* AlAg, slab cut parallel to the (112̄0) plane, thickness of about 9 Å, with substitution of the outermost Al by Ga: PBE average nearest-neighbor distance 2.730 angstrom, separation of the outermost nuclei along the surface normal 7.566 angstrom, first-neighbor distance from a substitutional site to the film's host atoms 2.722 angstrom
* Ti (P6/mmm), (0001) surface, 4.7 Å film: PBE average nearest-neighbor distance 2.599 angstrom, height difference between the highest and lowest nuclei in the film 2.518 angstrom, closest atom–atom distance 2.518 angstrom
* skippenite (Bi2Se2Te) (R-3m), sheet, 1 layer: PBE+D3(BJ) average nearest-neighbor distance 2.941 angstrom, separation of the outermost nuclei along the surface normal 7.320 angstrom, lattice parameter a 4.199 angstrom
* ordered Sn₀.₅Ge₀.₅CrTe₃, two-dimensional structure: PBEsol average nearest-neighbor distance 2.656 angstrom, separation of the outermost nuclei along the surface normal 3.409 angstrom, lattice parameter a 6.864 angstrom, mean Ge–neighbor distance (4 nearest neighbors) 2.598 angstrom, mean Sn–neighbor distance (4 nearest neighbors) 2.720 angstrom
* ordered AlAs₀.₂₅Sb₀.₇₅ (R3m), (112̄0) surface plane, t_film = 10.7 Å: r2SCAN average nearest-neighbor distance 2.573 angstrom, height difference between the highest and lowest nuclei in the film 9.302 angstrom, closest atom–atom distance 2.409 angstrom
* ordered BiSbS₁.₅Te₁.₅ (Cm), two-dimensional structure, 2-layer stack: PBE+D3(BJ) average nearest-neighbor distance 2.798 angstrom, separation of the outermost nuclei along the surface normal 17.07 angstrom, mean spacing of neighbouring layers 9.691 angstrom
* CoCu (P-6m2), (11-20) surface, 3.7 Å film: PBEsol average nearest-neighbor distance 2.313 angstrom, height difference between the highest and lowest nuclei in the film 2.422 angstrom, closest atom–atom distance 2.129 angstrom
* CuAl₂ (copper dialuminide) (Cmmm), (010) surface plane, t_film = 11.6 Å: PBEsol average nearest-neighbor distance 2.634 angstrom, height difference between the highest and lowest nuclei in the film 10.09 angstrom, closest atom–atom distance 2.564 angstrom
* AlSe (aluminum monoselenide) (C2/m), two-dimensional structure, number of layers: 1: r²SCAN+D3(BJ) average nearest-neighbor distance 2.448 angstrom, separation of the outermost nuclei along the surface normal 3.193 angstrom, lattice parameter a 3.749 angstrom, unit cell dimension b 9.925 angstrom
* CdPbSSe (R3m), (112̄0) surface plane, t_film = 8.5 Å: PBE average nearest-neighbor distance 2.585 angstrom, height difference between the highest and lowest nuclei in the film 6.542 angstrom, closest atom–atom distance 2.442 angstrom
* HfTi2Fe (P4/mmm), (110) surface, 4.2 Å film: LDA (remark: doubtful) average nearest-neighbor distance 2.406 angstrom, height difference between the highest and lowest nuclei in the film 1.970 angstrom, closest atom–atom distance 2.267 angstrom
* MgF2 (Pa-3), (001) surface, 7.5 Å film: PBE average nearest-neighbor distance 1.961 angstrom, height difference between the highest and lowest nuclei in the film 6.520 angstrom, closest atom–atom distance 1.904 angstrom
* Ga2Al3Sb5 (Cm), (010) surface, 4.4 Å film: PBE average nearest-neighbor distance 2.644 angstrom, height difference between the highest and lowest nuclei in the film 2.821 angstrom, closest atom–atom distance 2.639 angstrom
* GeBi₂Te₄ (R3m), two-dimensional structure, number of layers: 1: rev-vdW-DF2 average nearest-neighbor distance 3.029 angstrom, separation of the outermost nuclei along the surface normal 11.33 angstrom, lattice parameter a 4.307 angstrom
* HfTiNbN3 (I4mm), (110) surface, 4.4 Å film: PBEsol average nearest-neighbor distance 2.108 angstrom, height difference between the highest and lowest nuclei in the film 2.440 angstrom, closest atom–atom distance 2.091 angstrom
* Ni₂RuSi₆ (I4/mmm), (100) surface plane, t_film = 3.9 Å: PBE average nearest-neighbor distance 2.334 angstrom, height difference between the highest and lowest nuclei in the film 2.589 angstrom, closest atom–atom distance 2.311 angstrom
* Be₂Na₂O₃ (P2₁/c), (001) surface plane, t_film = 9.8 Å: r2SCAN average nearest-neighbor distance 1.774 angstrom, height difference between the highest and lowest nuclei in the film 8.993 angstrom, closest atom–atom distance 1.521 angstrom
* HfTe2 (P-3m1), sheet, 2 layers: PBE+D3(BJ) average nearest-neighbor distance 2.873 angstrom, separation of the outermost nuclei along the surface normal 10.21 angstrom, mean spacing of neighbouring layers 6.606 angstrom
* Ag₂Sr (Imma), (110) surface plane, t_film = 4.1 Å: PBE average nearest-neighbor distance 2.925 angstrom, height difference between the highest and lowest nuclei in the film 2.991 angstrom, closest atom–atom distance 2.803 angstrom
* SrGeMoO6 (P312), (11-20) surface, 7.7 Å film: PBE average nearest-neighbor distance 1.898 angstrom, height difference between the highest and lowest nuclei in the film 7.398 angstrom, closest atom–atom distance 1.713 angstrom
* L12 Fe3Ni (Pm-3m), (111) surface, 8.0 Å film: PBEsol average nearest-neighbor distance 2.452 angstrom, height difference between the highest and lowest nuclei in the film 6.151 angstrom, closest atom–atom distance 2.445 angstrom
* orthorhombic tungsten monoboride, (001) surface plane, t_film = 10.9 Å: PBE average nearest-neighbor distance 2.071 angstrom, height difference between the highest and lowest nuclei in the film 9.283 angstrom, closest atom–atom distance 1.822 angstrom
* ordered Hf₀.₅Ti₀.₅Se₂ (C2/m), two-dimensional structure, 2-layer stack: PBE+D3(BJ) average nearest-neighbor distance 2.583 angstrom, separation of the outermost nuclei along the surface normal 9.221 angstrom, mean spacing of neighbouring layers 6.015 angstrom
* gamma′-Co₃Ti, (111) surface plane, t_film = 8.2 Å: PBEsol average nearest-neighbor distance 2.452 angstrom, height difference between the highest and lowest nuclei in the film 6.140 angstrom, closest atom–atom distance 2.439 angstrom